First-principles data

Compound, Space group, Case, Theory, Result
Th2Co17, "R-3m, rhombohedral", "+3% [11-20] uniaxial strain, lateral dimensions fixed", PBEsol, mean distance to the nearest neighbour 2.421 Å; shortest distance from Co to its first shell of neighbours 2.332 Å; longest distance from Co to its first shell of neighbours 2.950 Å
WHfIr2O8, Pmmm, on the lattice of WRuIr2O8, PBE, mean distance to the nearest neighbour 1.977 Å; mean distance from the Hf site to its 6 nearest neighbours 2.034 Å
Zr2Ta3C5, "R-3m, rhombohedral", "ε_biax = -3.6% in the (0001) plane, all other strains zero", PBEsol, mean distance to the nearest neighbour 2.197 Å; shortest distance from Ta to its first shell of neighbours 2.173 Å; longest distance from Ta to its first shell of neighbours 2.189 Å
Mg4PbSiO8, "F-43m, cubic", "ε_biax = +3% in the (111) plane, all other strains zero", PBEsol, mean distance to the nearest neighbour 1.921 Å; shortest distance from Mg to its first shell of neighbours 2.024 Å; longest distance from Mg to its first shell of neighbours 2.272 Å
WMo3S6Se2, "P-6m2, hexagonal", "+2.25% [11-20] uniaxial strain, lateral dimensions fixed", PBE+D3(BJ), mean distance to the nearest neighbour 2.433 Å; shortest distance from S to its first shell of neighbours 2.405 Å; longest distance from S to its first shell of neighbours 2.421 Å
HfZr2S6, "P-3m1, trigonal", [1-100]–[11-20] shear strain: +1.5%, r2SCAN+D3(BJ), mean distance to the nearest neighbour 2.547 Å; shortest distance from S to its first shell of neighbours 2.535 Å; longest distance from S to its first shell of neighbours 2.565 Å
MoPtS4, -, sheet, PBEsol, mean distance to the nearest neighbour 2.392 Å; height between the outermost atoms 3.257 Å; lattice constant a 3.203 Å; lattice constant b 5.692 Å; mean distance from the Pt site to its 6 nearest neighbours 2.477 Å
SnPbO2, Cmc21, "+4.5% biaxial strain in the (001) plane, other dimensions held", rev-vdW-DF2, mean distance to the nearest neighbour 2.163 Å; shortest distance from Pb to its first shell of neighbours 2.276 Å; longest distance from Pb to its first shell of neighbours 2.609 Å
MgO2, "R-3m, rhombohedral", [1-100]–[0001] shear strain: +3.6%, PBE, mean distance to the nearest neighbour 1.689 Å; shortest distance from O to its first shell of neighbours 1.487 Å; longest distance from O to its first shell of neighbours 1.487 Å
TiO2, Fm-3m, on the lattice of HfO2, PBEsol, mean distance to the nearest neighbour 2.184 Å; mean distance from the Ti site to its 8 nearest neighbours 2.184 Å
NiCl2, -, nanosheet, PBEsol, mean distance to the nearest neighbour 2.356 Å; height between the outermost atoms 2.574 Å; lattice constant a 3.417 Å; mean distance from the Ni site to its 6 nearest neighbours 2.356 Å
fluorite-type CoSi2, Fm-3m, "-3% biaxial strain in the (001) plane, other dimensions held", r²SCAN, mean distance to the nearest neighbour 2.255 Å; shortest distance from Co to its first shell of neighbours 2.255 Å; longest distance from Co to its first shell of neighbours 2.255 Å
BiMn2ScO6, "R3, rhombohedral", "ε_biax = -2.4% in the (0001) plane, all other strains zero", PBE, mean distance to the nearest neighbour 2.014 Å; shortest distance from Bi to its first shell of neighbours 2.328 Å; longest distance from Bi to its first shell of neighbours 2.417 Å
Cd2As2O7, "C2/m, monoclinic", in the unit cell of Mg2As2O7, PBEsol, mean distance to the nearest neighbour 1.739 Å; mean distance from the Cd site to its 6 nearest neighbours 2.173 Å
Sr2MnReSb4, "I-4m2, tetragonal", in the unit cell of Sr2MnReBi4, PBE, mean distance to the nearest neighbour 3.028 Å; mean distance from the Sb site to its first shell of neighbours 3.138 Å
rhombohedral GeSe, "R3m, rhombohedral", "ε_biax = +2% in the (0001) plane, all other strains zero", PBEsol, mean distance to the nearest neighbour 2.693 Å; shortest distance from Ge to its first shell of neighbours 2.693 Å; longest distance from Ge to its first shell of neighbours 2.980 Å
HfZrSiGeO8, "I-4m2, tetragonal", "+3% [110] uniaxial strain, lateral dimensions fixed", PBE, mean distance to the nearest neighbour 1.790 Å; shortest distance from O to its first shell of neighbours 1.658 Å; longest distance from O to its first shell of neighbours 1.766 Å
WMoSe4, -, "nanosheet, in-plane strain: +1%, biaxial", PBE, mean distance to the nearest neighbour 2.549 Å; height between the outermost atoms 3.325 Å; shortest distance from Mo to its first shell of neighbours 2.550 Å; longest distance from Mo to its first shell of neighbours 2.555 Å
Hf3MoC4, "R-3m, rhombohedral", "ε_biax = +2.25% in the (0001) plane, all other strains zero", PBEsol, mean distance to the nearest neighbour 2.289 Å; shortest distance from Hf to its first shell of neighbours 2.316 Å; longest distance from Hf to its first shell of neighbours 2.322 Å
Mo2S3Se, "P3m1, trigonal", "+1% [1-100] uniaxial strain, lateral dimensions fixed", PBE+D3(BJ), mean distance to the nearest neighbour 2.423 Å; shortest distance from Mo to its first shell of neighbours 2.398 Å; longest distance from Mo to its first shell of neighbours 2.525 Å
BaSr2Pb3O9, P-3m1, on the lattice of BaSr2Ti3O9, PBE, mean distance to the nearest neighbour 2.133 Å; mean distance from the Pb site to its 6 nearest neighbours 1.983 Å
In2Ga2AlAs5, "R3m, rhombohedral", [11-20]–[1-100] shear strain: +3.6%, PBEsol, mean distance to the nearest neighbour 2.481 Å; shortest distance from Al to its first shell of neighbours 2.445 Å; longest distance from Al to its first shell of neighbours 2.516 Å
CeIr3B2, "P6/mmm, hexagonal", in the unit cell of LuIr3B2, PBEsol, mean distance to the nearest neighbour 2.349 Å; mean distance from the Ce site to its 20 nearest neighbours 3.110 Å
Hf3Ti2Ga3, "P63/mcm, hexagonal", "ε_biax = +2.4% in the (0001) plane, all other strains zero", r²SCAN, mean distance to the nearest neighbour 2.764 Å; shortest distance from Ti to its first shell of neighbours 2.721 Å; longest distance from Ti to its first shell of neighbours 2.806 Å
BaSrTi2O6, "Cm, monoclinic", [100]–[010] shear strain: +4.5%, r²SCAN, mean distance to the nearest neighbour 2.061 Å; shortest distance from O to its first shell of neighbours 1.857 Å; longest distance from O to its first shell of neighbours 2.201 Å
Sn4GeS5Se5, P3m1, "-3% uniaxial strain along [11-20], other dimensions held", PBE+D3(BJ), mean distance to the nearest neighbour 2.592 Å; shortest distance from Ge to its first shell of neighbours 2.470 Å; longest distance from Ge to its first shell of neighbours 2.537 Å
In2TeSe, Cm, +2.25% shear strain between [001] and [010], r2SCAN+D3(BJ), mean distance to the nearest neighbour 2.698 Å; shortest distance from In to its first shell of neighbours 2.651 Å; longest distance from In to its first shell of neighbours 2.840 Å
cubic perovskite CsHgF3, Pm-3m, "+2% biaxial strain in the (001) plane, other dimensions held", PBE, mean distance to the nearest neighbour 2.555 Å; shortest distance from Cs to its first shell of neighbours 3.337 Å; longest distance from Cs to its first shell of neighbours 3.370 Å
LaAgCoGe2, "I-4m2, tetragonal", in the unit cell of LaCuCoGe2, PBEsol, mean distance to the nearest neighbour 2.584 Å; mean distance from the Ag site to its 4 nearest neighbours 2.438 Å
IrCo3, "Pm-3m, cubic", in the unit cell of TaCo3, PBEsol, mean distance to the nearest neighbour 2.535 Å; mean distance from the Ir site to its 12 nearest neighbours 2.535 Å
MoTe2, -, "nanosheet, in-plane strain: +6%, biaxial", PBE, mean distance to the nearest neighbour 2.777 Å; height between the outermost atoms 3.990 Å; shortest distance from Mo to its first shell of neighbours 2.728 Å; longest distance from Mo to its first shell of neighbours 3.054 Å
Na2Ga2Se3Te, "P3m1, trigonal", in the unit cell of In2Ga2Se3Te, PBE+D3(BJ), mean distance to the nearest neighbour 2.713 Å; mean distance from the Na site to its 4 nearest neighbours 2.873 Å